{"compound": "Si(110) with a single hydrogen atom chemisorbed on each first-layer silicon atom", "system": "etch step (*Si)(*SiH)2Si• + IF5(g) → (*Si)(*SiH)2SiF + IF4(g) (the dangling bond taking F from IF5), simulation box with 1.25 nm² in-plane area", "method": "HSE06-D3(BJ)//r2SCAN+rVV10", "remark": "not checked against measurements; a state is metallic, and so sensitive to the k-mesh; its electronic state is in doubt", "reaction energy from separated reactants to adsorbed products [eV]": -2.05, "E_des of the gaseous product [eV]": 0.33}
{"compound": "the reaction SiClI* → SiI* + Cl* on Ni/Si-terminated NiSi(010) (axes b < a < c)", "method": "r2SCAN+rVV10//rev-vdW-DF2", "remark": "not checked against measurements", "reaction energy relative to isolated adsorbed species, without coadsorbate interactions [eV]": -0.17}
{"compound": "reaction Al(C2H5)(Cp)* → Al(Cp)* + C2H5* on Al/Cu-terminated θ-CuAl2(101)", "method": "RPBE//rev-vdW-DF2", "remark": "this method puts whole depositions too far uphill", "reaction energy relative to isolated adsorbed species, without coadsorbate interactions [eV]": -0.48}
{"compound": "Si0.5Ge0.5(100)-(2×1), with one H on each dimer atom", "system": "etch step (*Ge)2(*SiH)Ge• + Cl2(g) → (*Ge)2(*SiH)GeCl + Cl(g) (the dangling bond taking Cl from Cl2), 1.22 nm² cell", "method": "rev-vdW-DF2//r2SCAN+rVV10", "remark": "not checked against measurements; one random arrangement of the alloy; other bonds change too; without the halogen atom's spin-orbit coupling", "reaction energy from separated reactants to separated products [eV]": -0.96, "reaction energy from separated reactants to adsorbed products [eV]": -2.75}
{"compound": "HCOOH(a) → HCO(a) + OH(a) on Ru(0001) precovered with 5.9 × 10¹⁴ CH3/cm²", "system": "slab area 1.02 × 10⁻¹⁴ cm² per cell", "method": "r2SCAN+rVV10//rev-vdW-DF2", "remark": "not checked against measurements; an adsorbed state may be short-lived", "reaction energy relative to isolated adsorbed species, without coadsorbate interactions [eV]": -0.43}
{"compound": "β-Si3N4(0001) at surface densities of 6.0 F nm⁻² and 6.0 NH nm⁻²", "system": "etch step (*N)2SiF2 + H2O(g) → (*N)SiF2(OH) + *NH (H2O breaking the Si-N back bond; once the site has reacted with 1 HF; the site also has a dative bond to *NH2), simulation box with 1.50 nm² in-plane area", "method": "HSE06-D3(BJ)//r2SCAN+rVV10 with a ωB97M-V cluster correction", "remark": "not checked against measurements; other bonds change too", "ΔE_rxn from isolated reactants to product [eV]": -1.09}
{"compound": "the reaction cyclo[CCCCCHCH]* → CCCHCHCC* on Si/Ti-terminated Ti5Si3(0001)", "method": "RPBE//rev-vdW-DF2", "remark": "not checked against measurements; the program warned about an electronic state", "reaction energy relative to isolated adsorbed species, without coadsorbate interactions [eV]": -0.43}
{"compound": "SiH3Cl* → SiH2Cl* + H* over Ni-terminated δ-Ni2Si(100) (axes b < a < c) in the presence of 13.4 Si per nm²", "system": "slab area 1.05 × 10⁻¹⁴ cm² per cell", "method": "r2SCAN+rVV10//rev-vdW-DF2", "remark": "not checked against measurements; the surface itself rearranges", "reaction energy relative to isolated adsorbed species, without coadsorbate interactions [eV]": -1.84}
{"compound": "CH3CH2CH* → CH3CH2C* + H* step on Al-terminated D0₂₃-ZrAl3(110)", "method": "optB88-vdW//rev-vdW-DF2", "remark": "not checked against measurements", "reaction energy relative to isolated adsorbed species, without coadsorbate interactions [eV]": 0.55}
{"compound": "7 at.% F-doped silica glass (SiOF) modeled as Si36F8O68", "system": "reaction Si-O + H2S → Si-SH + H-O of one molecule with one Si-O bond, at one 1.59 Å bond picked as typical, with the attacked Si bonded to 1 F and 3 O, and the leaving O to 2 Si at an angle of 153° to the bond", "method": "PBE0-D3(BJ) on r2SCAN+rVV10 geometries", "remark": "the same calculation in r2SCAN+rVV10 missed its lab check on reaction energies; the glass is a bond-switching model; the attacked bond doesn't fully break", "product-state energy with the free molecule plus empty glass as the zero of energy (negative = more stable) [eV]": 1.33}
{"compound": "SiHC(CH3)(NCH3)2* → SiC(CH3)(NCH3)2* + H* on Ni(111)", "method": "rev-vdW-DF2", "remark": "not checked against measurements", "reaction energy relative to isolated adsorbed species, without coadsorbate interactions [eV]": -0.12}
{"compound": "bare Al(111)", "system": "reaction Ta(NMe2)5 → Ta(NMe2)4* + NMe2* (dissociative adsorption), 1.10 nm² cell", "method": "rev-vdW-DF2//r2SCAN+rVV10", "remark": "not checked against measurements; a structure isn't fully relaxed", "energy of reaction, from isolated reactants to product [eV]": -0.29}
{"compound": "SnO2(110) (rutile, P4_2/mnm, clean surface)", "system": "etch step *OH + *OH → *O + H2O(g) (H2O forming from OH and a neighbouring OH; once the site has reacted with 2 HCl), simulation box with 1.29 nm² in-plane area", "method": "HSE06-D3(BJ)//r2SCAN+rVV10", "remark": "not checked against measurements; sensitive to the slab's thickness; the initial surface may have a lower form", "reaction energy (products separated) [eV]": 3.53, "reaction energy, products adsorbed (before desorption) [eV]": 1.66}
{"compound": "H transfer from adsorbed CH3CH2I to the surface, leaving adsorbed CH2CH2I, on Ir(111) already bearing 1.9 MeCp ligands per square nanometer", "system": "slab area 1.61 × 10⁻¹⁴ cm² per cell", "method": "optB88-vdW//rev-vdW-DF2", "remark": "not checked against measurements", "reaction energy relative to isolated adsorbed species, without coadsorbate interactions [eV]": 0.05}
{"compound": "borosilicate glass with four B to 15 Si (modelled as Si30B8O72)", "system": "reaction Si-O + NH3 → Si-NH2 + H-O of one molecule with one Si-O bond, at one 1.61 Å bond picked as typical, with the attacked Si bonded to 4 O, and the leaving O to 2 Si at an angle of 144° to the bond", "method": "r2SCAN on r2SCAN+rVV10 geometries", "remark": "the same calculation in r2SCAN+rVV10 missed its lab check on reaction energies; the glass is a bond-switching model", "product-state energy with the free molecule plus empty glass as the zero of energy (negative = more stable) [eV]": 1.03}
{"compound": "Al–ligand bond cleavage in adsorbed Al(N(CH3)2)3Cl yielding surface-bound Al(N(CH3)2)2Cl and N(CH3)2 fragments on Al-terminated Ni2Al3(10-11)", "method": "r2SCAN+rVV10//rev-vdW-DF2", "remark": "this method puts whole depositions too far uphill", "reaction energy relative to isolated adsorbed species, without coadsorbate interactions [eV]": -0.93}
{"compound": "InP (110) surface, no adsorbates", "system": "etch step *In + *PH2 + HBr(g) → *In-Br + PH3(g) (HBr turning PH2 into PH3; once the site has reacted with 2 HBr), periodic surface cell, 1.47 nm² in area", "method": "HSE06-D3(BJ)//r2SCAN+rVV10", "remark": "not checked against measurements; other bonds change too; the reference surface relaxed to a lower form", "energy of reaction at the most favorable site found, from isolated reactants to desorbed products [eV]": -0.90}
{"compound": "Ge(110) with a single hydrogen atom chemisorbed on each first-layer germanium atom", "system": "etch step (*Ge)(*GeH)2GeH + Cl2(g) → (*Ge)(*GeH)GeHCl + *GeHCl (Cl2 breaking the Ge-Ge chain bond), simulation box with 1.36 nm² in-plane area", "method": "RPBE//r2SCAN+rVV10", "remark": "not checked against measurements", "ΔE_rxn from isolated reactants to product [eV]": -0.81}
{"compound": "amorphous Si2N2O with 1.7 NH2, 3.4 OH and 3.4 NH per nm²", "system": "etch step (*NH)2(*O)Si(OH) + HF(g) + HF(g) → (*NH)(*O)SiF(OH) + *NH2 + HF(g) (HF breaking the Si-N back bond, with a second HF as the proton's relay), at the Si that starts bonded to O at 1.62, O at 1.66, N at 1.70 and N at 1.73 Å, whose 1.73 Å bond breaks, 1.18 nm² cell", "method": "r2SCAN+rVV10", "remark": "not checked against measurements; its edge-sharing tetrahedra may be unusually reactive; one patch of a glass that a learned potential made; one site of one small amorphous model; the surface is metastable, as it has a lower form", "reaction energy from separated reactants to separated products [eV]": -1.28, "reaction energy from separated reactants to adsorbed products [eV]": -1.85, "E_des of the gaseous product [eV]": 0.57}
{"compound": "reaction H2* + Cl* → HCl* + H* on Si-terminated Mo5Si3(110)", "method": "RPBE//rev-vdW-DF2", "remark": "not checked against measurements", "reaction energy relative to isolated adsorbed species, without coadsorbate interactions [eV]": 0.73}
{"compound": "otherwise clean GaAs(110)", "system": "reaction CH3* + H* → CH4(g) (recombinative desorption) at two bonded surface atoms (Ga-CH3 and Sb-H), 1.35 nm² cell", "method": "rev-vdW-DF2//r2SCAN+rVV10", "remark": "not checked against measurements", "E_rxn to fully separated products [eV]": -0.58, "energy change of reaction up to the adsorbed products [eV]": -0.72, "desorption energy of the volatile product [eV]": 0.14}
{"compound": "GaAs(110), with one OH on each top Ga and one H on each top As", "system": "etch step *Ga + *AsH2 + HBr(g) → *Ga-Br + AsH3(g) (HBr turning AsH2 into AsH3; once the site has reacted with 1 HBr), 1.35 nm² cell", "method": "rev-vdW-DF2//r2SCAN+rVV10", "remark": "not checked against measurements; other bonds change too; the surface is metastable, as it has a lower form", "energy of reaction at the most favorable site found, from isolated reactants to desorbed products [eV]": -0.26}
{"compound": "the reaction SiH2I2* → SiHI2* + H* on Co/Si-terminated CoSi(100) precovered with 3.2 Me-amd per nm²", "system": "1.56 nm² cell, Me-amd: N,N'-dimethylacetamidinate", "method": "RPBE//rev-vdW-DF2", "remark": "not checked against measurements; it may split as it lands; the layer rearranges into a lower form than its reference; the layer has a lower arrangement that the search missed", "reaction energy relative to isolated adsorbed species, without coadsorbate interactions [eV]": 0.48}
{"compound": "amorphous La2O3", "system": "reaction La-O + HCl → La-Cl + H-O of one molecule with one La-O bond, at one 2.33 Å bond picked for a low transition state, with the attacked La bonded to 5 O, and the leaving O to 3 La at angles of 104° and 141° to the bond", "method": "r2SCAN on r2SCAN+rVV10 geometries", "remark": "the same calculation in r2SCAN+rVV10 missed its lab check on reaction energies; a learned potential made the glass; other bonds change too; the search is unsure in glasses with a metal; the molecule falls apart with no barrier; the attacked bond doesn't fully break", "product-state energy with the free molecule plus empty glass as the zero of energy (negative = more stable) [eV]": -2.55}